First-principles data

LAK on r2SCAN geometries gives an H atom (neighbours Ga at 1.68 Å (which has 3 O), Zn at 1.76 Å (3 O); nearest O at 2.63 and 2.69 Å) at an O vacancy holding one H (charge +1; as H on metal; the missing O was bonded to 2 In, 1 Ga and 1 Zn; nearest metals Ga at 1.6 Å, Zn at 2.0 Å, In at 2.2 Å, In at 2.6 Å and Zn at 3.3 Å) in amorphous InGaZnO₄ cooled from the melt at 3 K/ps (remark: such values missed their lab check, which had only other elements; a learned potential made the glass) a ²H C_Q of 0.051 MHz and an asymmetry parameter η of the electric field gradient tensor of 0.52. LAK on r2SCAN geometries gives an H atom (neighbours In at 1.82 Å (which has 4 O); nearest O at 2.65 and 2.69 Å) at interstitial H (charge -1; as H on metal; nearest metals In at 1.8 Å, Ga at 2.3 Å, Ga at 2.7 Å, Zn at 2.8 Å and Zn at 3.0 Å) in amorphous oxide with a metal composition of In:Ga:Zn = 4:2:3 (remark: such values missed their lab check, which had only other elements; a learned potential made the glass; usually not the lowest form at this charge) a ²H C_Q of 0.048 MHz and an asymmetry parameter η of the electric field gradient tensor of 0.16. HSE06 on r2SCAN geometries gives an H atom (neighbours Ga at 1.61 Å (which has 3 O), Ga at 1.76 Å (3 O); nearest O at 2.40 and 2.65 Å) at an O vacancy holding two H (charge 0; as two H on metals; the missing O was bonded to 3 Ga; nearest metals Ga at 1.6 Å, Ga at 2.0 Å, Ga at 2.1 Å, Ga at 3.5 Å and Ga at 3.5 Å) in amorphous Ga-Zn oxide (Ga:Zn = 5:1) (remark: such values missed their lab check, which had only other elements; a learned potential made the glass) a ²H C_Q of 0.093 MHz and an asymmetry parameter η of the electric field gradient tensor of 0.17.